ferroelectric o-phase (Pca21) Hf0.5Zr0.5O2 (001) layer between two grounded Mo (110) contacts, 8 cation planes thick, ordered alloy, bcc Mo strained to fit the film, abrupt single-domain model, polarization counted from cubic fluorite, with Ta in place of the metal of the electrode's first plane at its top interface, polarized toward the top interface, planes counted from the interface that the polarization points away from
functional: r2SCAN+rVV10
remark: not checked against measurements
g(EF) for cation layer 1: 0.091 per eV per cation
g(EF) for cation layer 2: 0.0053 per eV per cation
g(EF) for cation layer 3: 0.00030 per eV per cation
g(EF) for cation layer 4: 2.9e-05 per eV per cation
g(EF) for cation layer 5: 0.00010 per eV per cation
g(EF) for cation layer 6: 0.0012 per eV per cation

short-circuited HfN(111)/Pca2_1-HfO2(001)/HfN(111) heterostructure with each electrode terminated by its N plane, 8 cation planes thick, rock-salt HfN strained to fit the film, abrupt single-domain model, polarization counted from cubic fluorite, planes counted from the interface that the polarization points away from
functional: r2SCAN+rVV10
remark: not checked against measurements; the electrode is strained by up to 5.8%; an electrode reconstructed
g(EF) for cation layer 1: 0.00060 per eV per cation
g(EF) for cation layer 2: 1.7e-05 per eV per cation
g(EF) for cation layer 3: 2.1e-06 per eV per cation
g(EF) for cation layer 4: 4.4e-07 per eV per cation
g(EF) for cation layer 5: 3.6e-06 per eV per cation
g(EF) for cation layer 6: 3.8e-05 per eV per cation

ferroelectric o-phase (Pca21) HfO2 (001) layer between two grounded Mo (110) contacts, 8 cation planes thick, bcc Mo strained to fit the film, abrupt single-domain model, polarization counted from cubic fluorite, with 1/2 H added for each outermost cation at its top interface, polarized away from the top interface, planes counted from the interface that the polarization points away from
functional: r2SCAN+rVV10
remark: not checked against measurements
g(EF) for cation layer 1: 0.069 per eV per cation
g(EF) for cation layer 2: 0.0039 per eV per cation
g(EF) for cation layer 3: 0.00028 per eV per cation
g(EF) for cation layer 4: 2.1e-05 per eV per cation
g(EF) for cation layer 5: 4.5e-05 per eV per cation
g(EF) for cation layer 6: 0.00059 per eV per cation

ferroelectric o-phase (Pca21) HfO2 (001) layer between two grounded W (110) contacts, 8 cation planes thick, bcc W strained to fit the film, abrupt single-domain model, polarization counted from cubic fluorite, with 1/2 O removed and 1/2 N added for each outermost cation at its top interface, polarized toward the top interface, planes counted from the interface that the polarization points away from
functional: r2SCAN+rVV10
remark: not checked against measurements
g(EF) for cation layer 1: 0.11 per eV per cation
g(EF) for cation layer 2: 0.0063 per eV per cation
g(EF) for cation layer 3: 0.00036 per eV per cation
g(EF) for cation layer 4: 3e-05 per eV per cation
g(EF) for cation layer 5: 6.8e-05 per eV per cation
g(EF) for cation layer 6: 0.0011 per eV per cation

a shorted capacitor of wurtzite Al0.67Sc0.33N (0001) between Pt(111) electrodes, 8 cation planes thick, ordered alloy with zigzag chains of the rarer cation, fcc Pt strained to fit the film, abrupt single-domain model, polarized from bottom to top, with one added N atom in the layer of cation plane 6 from the bottom, one per 55 Å², neutral cell, planes counted from the interface that the polarization points away from
functional: r2SCAN+rVV10
remark: not checked against measurements
g(EF) for cation layer 1: 0.022 per eV per cation
g(EF) for cation layer 2: 0.0026 per eV per cation
g(EF) for cation layer 3: 0.0020 per eV per cation
g(EF) for cation layer 4: 0.0024 per eV per cation
g(EF) for cation layer 5: 0.031 per eV per cation
g(EF) for cation layer 6: 0.039 per eV per cation

Pca2_1 Hf0.5Zr0.5O2(001) ferroelectric capacitor with RuAl(110) top and bottom electrodes in short circuit, 8 cation planes thick, ordered alloy, CsCl-type RuAl strained to fit the film, abrupt single-domain model, polarization counted from cubic fluorite, with 1 O added for each outermost cation at its top interface, polarized toward the top interface, planes counted from the interface that the polarization points away from
functional: r2SCAN+rVV10
remark: not checked against measurements
g(EF) for cation layer 1: 0.066 per eV per cation
g(EF) for cation layer 2: 0.0036 per eV per cation
g(EF) for cation layer 3: 0.00028 per eV per cation
g(EF) for cation layer 4: 2e-05 per eV per cation
g(EF) for cation layer 5: 1.5e-05 per eV per cation
g(EF) for cation layer 6: 0.00020 per eV per cation

short-circuited TiN(111)/Pca2_1-Hf0.5Zr0.5O2(001)/TiN(111) heterostructure with each electrode terminated by its Ti plane, 8 cation planes thick, ordered alloy, rock-salt TiN strained to fit the film, abrupt single-domain model, polarization counted from cubic fluorite, with Nb in place of the metal of the electrode's first plane at its top interface, polarized toward the top interface, planes counted from the interface that the polarization points away from
functional: r2SCAN+rVV10
remark: not checked against measurements
g(EF) for cation layer 1: 0.17 per eV per cation
g(EF) for cation layer 2: 0.0075 per eV per cation
g(EF) for cation layer 3: 0.00079 per eV per cation
g(EF) for cation layer 4: 6.7e-05 per eV per cation
g(EF) for cation layer 5: 3.8e-05 per eV per cation
g(EF) for cation layer 6: 0.00049 per eV per cation

a shorted capacitor of wurtzite AlN (0001) between WSi2(110) electrodes, 8 cation planes thick, tetragonal WSi2 strained to fit the film, abrupt single-domain model, polarized from bottom to top, with one N moved from the film's outermost layer into the electrode at the bottom interface, one per 75 Å², neutral cell, planes counted from the interface that the polarization points away from
functional: r2SCAN+rVV10
remark: not checked against measurements; an electrode reconstructed
g(EF) for cation layer 1: 0.0032 per eV per cation
g(EF) for cation layer 2: 0.00024 per eV per cation
g(EF) for cation layer 3: 2.4e-05 per eV per cation
g(EF) for cation layer 4: 7e-06 per eV per cation
g(EF) for cation layer 5: 3.2e-05 per eV per cation
g(EF) for cation layer 6: 0.00045 per eV per cation